DFT results

Compound; Symmetry; System; Functional; Remark; Result
amorphous InGaZnO4 of low density (5.53 g/cm³); -; "O atom (bonded to 2 Ga and 1 Zn; 2.72 Å from the defect) at interstitial H (charge +1; as a hydroxyl; nearest metals Zn at 2.5 Å, Ga at 2.7 Å, In at 2.8 Å, Zn at 2.9 Å and Zn at 3.0 Å)"; HSE06 on r2SCAN geometries; "such values missed their lab check; a learned potential made the glass"; ¹⁷O quadrupole coupling C_Q (eQV_zz/h) 5.73 MHz
α-AlF3(01-12) carrying one AlF3 adspecies; -; reaction AlBr* + F* + HBr(g) → AlBr2* + HF(g) at the added Al atom (originally bonded to 5 F), 1.92 nm² surface cell; ωB97M-V//r2SCAN+rVV10; "not checked against measurements; a state may be metastable"; reaction energy of the ligand uptake step 0.42 eV
rock-salt MgO with 4 Be for Mg in 16 formula units; -; one quasi-random cell, (001) film clamped to the lattice of VN, space group P1; LDA; not checked against measurements; "strain-induced energy change ΔE from the zero-stress state 11.4 meV per formula unit; in-plane stress (σxx + σyy)/2 (tensile positive) -5.7 GPa; biaxial strain (positive = tensile) -1.90 %"
clean Ru(0001); -; WF6 adsorbed, 1.01 nm² supercell; transition-state theory on optB88-vdW//r2SCAN+rVV10; not checked against measurements; "Arrhenius desorption activation energy of the intact molecule at 250 °C 0.65 eV; log10 of the rate constant for non-dissociative desorption in s⁻¹ at 150 °C 9.2; log10 of the rate constant for non-dissociative desorption in s⁻¹ at 250 °C 10.7; log10 of the rate constant for non-dissociative desorption in s⁻¹ at 350 °C 11.7; log10 of the rate constant for non-dissociative desorption in s⁻¹ at 450 °C 12.4"
wurtzite AlN with Gd on 16.7% of the cation sites; -; (0001) film at +2% biaxial strain, one quasi-random Al40Gd8N48 cell, single domain; LDA; the same calculation in r2SCAN+rVV10 missed its lab check; piezoelectric charge constant d33,f of a clamped film, perpendicular to the film plane 8.62 pm/V
zinc–hafnium neutral-atom pair in isolation; -; energies in the center-of-mass system, classical scattering by the repulsive branch of the lowest state identified; scalar-relativistic ωB97M-V; not checked against measurements; "diffusion cross section at 100 eV 4.35 Å²; diffusion cross section at 300 eV 2.77 Å²; diffusion cross section at 1000 eV 1.59 Å²; diffusion cross section at 3000 eV 0.897 Å²"
amorphous indium-zinc oxide (1:1 In:Zn); -; "In atom (neighbours O at 2.10, 2.11, 2.12, 2.13 and 2.16 Å; H at 2.09 Å; nearest metal Zn at 3.10 Å; 2.09 Å from the defect) at interstitial H (charge 0; as H on metal; nearest metals Zn at 1.7 Å, In at 2.1 Å, Zn at 2.4 Å, Zn at 2.9 Å and In at 3.0 Å)"; LAK on r2SCAN geometries; "a learned potential made the glass; the structure isn't a minimum in HSE06; this form is never the stable one in HSE06"; "s-orbital spin population in the atom's PAW sphere -0.007 electrons; p-electron spin moment of the atom within its PAW sphere 0.000 electrons; local d spin magnetization in the PAW sphere 0.014 electrons"
H_O defect, a single H in place of O, in a-Ga2O3; -; EF = EC, with ½O2 and ½H2 as reference states; r2SCAN; "a learned potential made the glass; not checked against measurements"; "formation energy standard deviation among defect sites, charge +1 0.37 eV; formation energy standard deviation among defect sites, charge -1 0.38 eV"
hydroxylated monoclinic ZrO2(-111) with 4.5 bridging OH nm⁻²; -; reaction RuCp2 → Ru(C5H5)* + C5H5* (RuCp2 = bis(cyclopentadienyl)ruthenium), supercell area 1.33 nm², p_gas = 10 Pa; transition-state theory on rev-vdW-DF2//r2SCAN+rVV10; "this method missed its lab check on sticking probabilities; the product can fall back, so it assumes a further step that takes 1 s; the saddle may be that of another motion; with estimated vibrations"; "log10 of the site-normalized net reaction rate in s⁻¹ at 150 °C, with competing channels neglected -21.3; log10 of the site-normalized net reaction rate in s⁻¹ at 250 °C, with competing channels neglected -19.7; log10 of the site-normalized net reaction rate in s⁻¹ at 350 °C, with competing channels neglected -18.5; log10 of the site-normalized net reaction rate in s⁻¹ at 450 °C, with competing channels neglected -17.7"
α-cristobalite SiO2(101) slab with single (Q3) silanols at a coverage of 4.9 nm⁻²; -; "N atom (in CH5AlN; bonded to 2 H and Al; accepting an H bond from O) of the adsorbed product of the step O-AlMe2* + NH3 → O-AlMe(NH2)* + CH4 (earlier: AlMe3 monomer binds at O-H and loses Me as CH4), adsorbed at a surface density of 0.61 × 10¹⁴ per cm²"; r2SCAN on r2SCAN+rVV10 geometries; the product may have lower forms; "ground-state partial charge on N from Bader analysis -1.56 e; Q_Bader of N (final state, incl. core-hole charge) -1.34 e; screening electrons gained by the adsorbate with the core hole (Bader count, which overstates charge transfer) 0.15"
gas-phase reaction SeH(CF3) → Se + CHF3; -; -; transition-state theory on PBE0-D3(BJ)//ωB97M-V; "not checked against measurements; the products need a change of spin"; "log10 of the first-order rate coefficient at the high-pressure limit, in s⁻¹, at 200 °C -15.8; log10 of the first-order rate coefficient at the high-pressure limit, in s⁻¹, at 300 °C -10.8; log10 of the first-order rate coefficient at the high-pressure limit, in s⁻¹, at 400 °C -7.2"
amorphous gallium-zinc oxide (1:5 Ga:Zn); -; Ga atom (bonded to 4 O at 1.78 to 1.97 Å), sample 1, generated by quenching, no defect introduced; r2SCAN with semicore states; "such values missed their lab check; a learned potential made the glass"; nuclear quadrupole coupling constant C_Q of ⁷¹Ga 29.4 MHz
wet-etch step in which HF in water breaks the Sc-O bond of the Sc2O3 cluster model Sc(OH)F(H2O)-OSc(OH)2(H2O); -; 3 additional explicit waters, etchant concentration 1 mol L⁻¹, via initial coordination of the entering ligand to the metal, not the lowest route located; ωB97M-V/SMD//B3LYP-D4; "this method missed its lab check; the metal has fewer neighbors than in many solids, so may react far more easily than its film; the metal may hold too few waters; ωB97M-V's barriers on metals are below measured ones; forms with a further bridge, which can be much lower, were left out"; free energy of activation ΔG_act (25 °C, max. rise from reactants or any prior minimum) 49.1 kJ/mol
*AlHF2 → *AlHF + *F over W(110); -; -; optB88-vdW//rev-vdW-DF2; the same calculation in rev-vdW-DF2 missed its lab check; "intrinsic activation energy of the surface step, from the adsorbed reactant 0.58 eV; Ea,app (from the gas-phase reactant) -1.87 eV"
V_O defect in a stack of a-Al2O3 sandwiched between Ru(0001) electrodes; -; in amorphous Al2O3, 7.1 Å from the outermost electrode layer at interface 1, site with 3 Al nearest neighbours, areal density 10.5×10¹³ cm⁻²; LAK; one site in one model; number of electrons transferred from the defect to the electrode (Bader) 1.18
cleavage of the RuFCl2–Cl bond in gas-phase RuFCl3; -; -; PBE0-D3(BJ)//ωB97X-D3(BJ); "not checked against measurements; a ground state's spin is unsure"; BDE(0 K) 2.30 eV
hcp Os (22-43)[1-100] symmetric tilt grain boundary; -; -; r2SCAN; -; distance from the centre of the largest interstitial void to the nearest atomic nucleus 2.18 Å
clean Co(0001); -; "surface Co atom (bonded to 9 Co, and to S of the adsorbate; 0.1 Å above the adsorbate-free surface's top heavy atom; one of 2 alike) beside reacted MeSH (split into CH3S (on Co) and H (on Co)), adsorbed at a surface density of 1.19 × 10¹⁴ per cm²"; r2SCAN+rVV10; other products may be lower; "lower end of the Co–Co bond-length range 2.41 Å; longest Co-Co bond distance 2.60 Å; Co–S bond length to the adsorbate 2.18 Å"
the gas-phase dissociative electron attachment e⁻ + HfOI → HfI + O⁻; -; -; B2GP-PLYP-D3(BJ)//ωB97X-D3(BJ); "not checked against measurements; spin-contaminated"; minimum energy thermochemically required for the reaction at 0 K 6.46 eV
bare C54-TiSi2(001); -; "reaction HfCl4 → HfCl3* + Cl* at a full inhibitor layer of acetic acid (bound by AcOH → C2H3O2* + H*; 3.2 per nm²), 1.57 nm² cell"; r2SCAN+rVV10; "not checked against measurements; from a constrained structure, not a true saddle; the slab has a lower form"; "apparent activation energy relative to the separated reactants -1.14 eV; activation barrier from the adsorbed state 0.50 eV; inhibitor-induced shift in transition-state energy (inhibited minus uninhibited surface, each at its best site) 2.25 eV"
wurtzite ZnO with Mg on 16.7% of the cation sites; -; stress-free, one quasi-random Zn40Mg8O48 cell, uniform polarization reversal through the layered hexagonal structure; PBEsol; -; spontaneous polarisation along c, taken as half the switched charge 84.2 μC/cm²
electron-impact cracking of Ni(CO)2(N2) gas to Ni(CO)2⁺ + N2 + 2e⁻; -; -; PBE0-D3(BJ)//ωB97X-D3(BJ); "not checked against measurements; the double hybrid and the other functionals disagree"; minimum energy thermochemically required for the reaction at 0 K 8.14 eV
TiN; Fm-3m, cubic; sheared along [1-10] on (110), cell otherwise free to relax; r2SCAN; past the first instability in r2SCAN; "energy increase ΔE relative to the unsheared crystal at 14% shear strain 127.7 meV/atom; energy increase ΔE relative to the unsheared crystal at 17.5% shear strain 187.5 meV/atom; energy increase ΔE relative to the unsheared crystal at 21% shear strain 249.4 meV/atom; energy increase ΔE relative to the unsheared crystal at 24.5% shear strain 310.6 meV/atom"
H-terminated Si(111) (one H per surface Si atom); -; etch step (*Si)3Si• + CHF3(g) → (*Si)3SiF + CHF2(g) (the dangling bond taking F from CHF3), 1.15 nm² surface cell; r2SCAN+rVV10; -; "Si-F distance at the transition state (a bond that the reaction forms) 2.01 Å; fluorine–carbon separation in the transition state for the bond that breaks 1.72 Å; lower bound on the imaginary frequency of the transition state 676 1/cm"
bare Cu(111); -; "H2O adsorbed on a full inhibitor layer of butylphosphonic acid (bound by BuPO3H2 → PC4H10O3* + ½ H2; 5.4 per nm²), 1.48 nm² cell"; optB88-vdW//r2SCAN+rVV10; "r2SCAN+rVV10 missed its lab check on layers' densities and losses; includes a rearrangement of the surface"; molecular adsorption energy, E(surface + molecule) − E(surface) − E(molecule) 0.03 eV
tellurium–osmium neutral-atom pair in isolation; -; zero of energy at infinitely separated atoms, lowest electronic state obtained; scalar-relativistic CCSD(T); "not checked against measurements; lacks spin-orbit coupling, which matters here"; "V(r = 2 Å) -0.029 eV; V(r = 2.2 Å) -2.456 eV"
2L BN (parallel, Ab/Bc); -; anions in capital letters, lowest plane first, gate-doped equally from both sides, carrier distribution at 300 K, atoms not allowed to move, steps give the vacuum over the slab relative to that under it, both extrapolated to the plane equidistant from the topmost and bottommost atoms; r2SCAN+rVV10; this method missed its lab check; "potential step ΔV at 3×10¹³ cm⁻² hole doping 20.0 mV; potential step ΔV at 1×10¹³ cm⁻² hole doping 55.1 mV; potential step ΔV at 0.3×10¹³ cm⁻² hole doping 91.4 mV; electrostatic potential step Δφ in the undoped limit 115.1 mV"
amorphous multicomponent oxide with In, Ga and Zn cations in a mole ratio of 1:3:6; -; "O atom (bonded to 4 Zn; 3.51 Å from the defect) at interstitial H (charge -1; as a hydroxyl; nearest metals Zn at 2.4 Å, Zn at 2.4 Å, In at 2.6 Å, Zn at 2.7 Å and Zn at 2.7 Å)"; r2SCAN; "not checked against measurements; a learned potential made the glass; metals trap two of the electrons, and in HSE06 such forms are almost never as stable as charge +1; without the cell's charged background, about 0.2 eV higher per unit of positive charge; with the core hole its sign may differ"; "initial-state O 1s core-level binding energy shift relative to the O average in the defect-free film 0.02 eV; defect-induced initial-state shift in the O 1s binding energy of the same atom 0.07 eV"
[Pb(C3H4N2)(OH)(H2O)2]⁺ dissolved in water; -; "seesaw, singlet, ligand bound by 1 ring N, protonated at ring N; ligand, in any protonation state: imidazole"; ωB97M-V/SMD//B3LYP-D4 with no outer waters; -; "Wiberg bond order of the Pb–N(ring) bond 0.37; Wiberg index for the lead–hydroxide bond 0.58; Wiberg bond index between lead and the aqua ligand 0.19"
splitting of chemisorbed N(CH3)2 into adsorbed CH3NCH2 and a hydrogen adatom on Al-terminated θ-CuAl2(001); -; -; rev-vdW-DF2; not checked against measurements; reaction energy E_rxn, non-interacting separate adsorbates -0.22 eV
an O vacancy near the interface of amorphous Al2O3 on amorphous In3GaZn2O8; -; 0.4 Å into the amorphous Al2O3 from interface 1; HISS; "one site in one model; one charge is only metastable; a lower structure may be missing; the same calculation in HSE06 missed its lab check"; "thermodynamic charge-state transition energy (+2/+1) measured from the valence band top of amorphous In3GaZn2O8 5.59 eV; thermodynamic charge-state transition energy (+2/0) measured from the valence band top of amorphous In3GaZn2O8 4.51 eV"
C5H5 adsorbed on the Al/Co-terminated CoAl(110) surface; -; surface cell area 1.6 nm²; rev-vdW-DF2; not checked against measurements; "average formation energy per adsorbed species at 0.6 per square nanometre, relative to CH4 and H2 in the gas phase 4.59 eV; average formation energy per adsorbed species at 1.3 per square nanometre, relative to CH4 and H2 in the gas phase 4.59 eV; average formation energy per adsorbed species at 1.9 per square nanometre, relative to CH4 and H2 in the gas phase 4.63 eV; average formation energy per adsorbed species at 2.5 per square nanometre, relative to CH4 and H2 in the gas phase 4.64 eV; average formation energy per adsorbed species at 3.1 per square nanometre, relative to CH4 and H2 in the gas phase 4.85 eV; average formation energy per adsorbed species at 4.4 per square nanometre, relative to CH4 and H2 in the gas phase 5.06 eV"